DFT results

compound & system & method & bond length from Cu to the ligand's phenolic O [Å] & bond length from Cu to the ligand's phenolic OH [Å] & shortest bond length from Cu to water [Å] & longest bond length from Cu to water [Å] \\
\hline
aqueous [Cu(C6H5O2)(H2O)3]⁺ & square pyramidal, doublet, ligand bound by 1 phenolic O and 1 phenolic OH, protonated at coordinated phenolic O; ligand, in any protonation state: catecholate & B3LYP-D4/C-PCM with no outer waters & 1.903 & 2.051 & 2.013 & 2.252 \\